DFT results

| formula | system | functional | remark | result |
|---|---|---|---|---|
| Al(C2H5)3 adsorbed on Al-terminated RuAl(100) precovered with 1.9 PF3 per nm² | 1.07 nm² cell | rev-vdW-DF2 | an adsorbed state may be short-lived | shortest bond from adsorbate Al to surface Al 2.61 Å; shortest bond from adsorbate Al to surface Ru 2.64 Å; shortest bond from adsorbate C to surface Al 2.17 Å; longest Al-C bond length within the adsorbate 2.29 Å; longest C-C bond length within the adsorbate 1.54 Å |
| Al(CH3CH(CH2)CH3)2(Me-amd) adsorbed on Al-terminated NiAl(100) | Me-amd: N,N'-dimethylacetamidinate | rev-vdW-DF2 | some starts fell apart, so it may be short-lived | shortest bond from adsorbate Al to surface Al 2.63 Å; shortest bond from adsorbate H to surface Al 2.00 Å; shortest bond from adsorbate N to surface Al 1.98 Å; shortest bond from adsorbate C to surface Al 2.13 Å; longest Al-C bond length within the adsorbate 2.07 Å; longest C-C bond length within the adsorbate 1.56 Å |
| AlH3Br at Al-terminated ZrAl3(110) (D0₂₃ phase) | - | rev-vdW-DF2 | some starts fell apart, so it may be short-lived | shortest bond from adsorbate Al to surface Al 2.73 Å; shortest bond from adsorbate Al to surface Zr 2.82 Å; shortest bond from adsorbate Br to surface Al 2.61 Å; shortest bond from adsorbate H to surface Al 1.75 Å; Al-Br bond length within the adsorbate 2.53 Å; longest Al-H bond length within the adsorbate 1.87 Å |
| adsorbed AlHCl on Al-terminated Ni2Al3(10-11) | - | rev-vdW-DF2 | - | shortest bond from adsorbate Al to surface Al 2.68 Å; shortest bond from adsorbate H to surface Al 1.73 Å; Al-Cl bond length within the adsorbate 2.14 Å; Al-H bond length within the adsorbate 1.75 Å |